Calculated properties

Sc3HfN4 (C2/m, No. 12) by DFT-r2SCAN → density 6.73 g/cm³, ΔE vs. competing phases -4 meV/atom, atomisation energy per atom 6.88 eV per atom, DOS at E_F 0.15 per eV per atom
AlS (aluminium monosulfide) (P2/m, No. 10) by DFT-r2SCAN → atomic volume 23.4 Å^3/atom
Ra2SiO4 (Pnma), temperature: 300 by DFT-HSE06 → BTE-predicted c-direction phonon thermal conductivity κ_ph at 300 K in HSE06 0.71 W/(m·K)
Tb18CuAl5 (P-62m, No. 189) by DFT-r2SCAN → density 7.97 g/cm³, DOS at E_F 0.945 per eV per atom